DFT results

amorphous HfO2 with 6.7 F per nm², reaction Hf* + 4 F* + 2 pyridine(g) → Hf vacancy + HfF4(py)2(g) (py = pyridine) at a top Hf atom (originally bonded to 5 F and 1 O), 1.19 nm² cell; rev-vdW-DF2//r²SCAN+rVV10 (remark: not checked against measurements; one patch of a glass that a learned potential made; the surface is metastable, as it has a lower form); total reaction energy per atom removed: 1.40 eV